Calculated properties

crystal & case & theory & remark & mole fraction at the temperature giving a vapor pressure of 1 Torr \\
\hline
gaseous Er2(OtBu)2(C5H5)4 in the saturated vapor over solid Er2(OtBu)2(C5H5)4 & molecular crystal, space group P21/c, Z = 2 in the primitive cell & r2SCAN-D4//rev-vdW-DF2 & the same calculation in rev-vdW-DF2 missed its lab check on differences between like compounds; melting and decomposition are ignored; this method overstates metal-organics' vapor pressures, on average over tenfold; a very soft mode may overstate the entropy and pressure & 0.27 \\
gaseous YC14H19O in the saturated vapor over solid Y2(OtBu)2(C5H5)4 & molecular crystal, space group P21/c, 2 formula units per primitive cell, hypothetical packing copied from the Er analogue & r2SCAN-D4//rev-vdW-DF2 & the same calculation in rev-vdW-DF2 missed its lab check on differences between like compounds; melting and decomposition are ignored; this method overstates metal-organics' vapor pressures, on average over tenfold; a very soft mode may overstate the entropy and pressure & 0.66 \\
gaseous CuC5F6HN2 in the saturated vapor over solid Cu3(C5HF6N2)3 (C5HF6N2 has SMILES FC(F)(F)c1cc(C(F)(F)F)[n-]n1) & molecular crystal, space group P-1, Z = 2 in the primitive cell & rev-vdW-DF2 & this method missed its lab check on differences between like compounds; melting and decomposition are ignored; this method overstates metal-organics' vapor pressures, on average over tenfold; a very soft mode may overstate the entropy and pressure; this functional's sublimation energies depend on the pseudopotentials & 1.5e-20 \\
gaseous CuC9H19N2O in the saturated vapor over solid Cu2(C9H19N2O)2 (C9H19N2O has SMILES CCOC(=NC(C)C)[N-]C(C)C) & molecular crystal, space group P21/c, Z = 2 in the primitive cell & r2SCAN+rVV10//rev-vdW-DF2 & the same calculation in rev-vdW-DF2 missed its lab check on differences between like compounds; melting and decomposition are ignored; a very soft mode may overstate the entropy and pressure & 3.9e-22 \\
gaseous GaC9H21S3 in the saturated vapor over solid Ga2(C3H7S)6 (C3H7S has SMILES CC(C)[S-]) & molecular crystal, space group P-1, 1 formula unit per primitive cell, hypothetical packing copied from the Al analogue, an ordered model of a disordered crystal & PBE0-D4//rev-vdW-DF2 & the same calculation in rev-vdW-DF2 missed its lab check on differences between like compounds; melting and decomposition are ignored; this method overstates metal-organics' vapor pressures, on average over tenfold & 0.026 \\
gaseous AlC7H23N2Si2 in the saturated vapor over solid Al2(hmds)2(Me)2(NH2)2 & hypothetical P21/c molecular crystal with 2 formula units in the primitive cell, packing taken from the Ga analog & PBE0-D4//rev-vdW-DF2 & the same calculation in rev-vdW-DF2 missed its lab check on differences between like compounds; melting and decomposition are ignored; this method overstates metal-organics' vapor pressures, on average over tenfold; a very soft mode may overstate the entropy and pressure & 4.4e-08 \\
gaseous Hf2(NMe2)8 in the saturated vapor over solid Hf2(NMe2)8 & molecular crystal, space group C2/c, Z = 2 in the primitive cell & PBE0-D4//rev-vdW-DF2 & the same calculation in rev-vdW-DF2 missed its lab check on differences between like compounds; melting and decomposition are ignored; this method overstates metal-organics' vapor pressures, on average over tenfold; a very soft mode may overstate the entropy and pressure & 9.2e-12 \\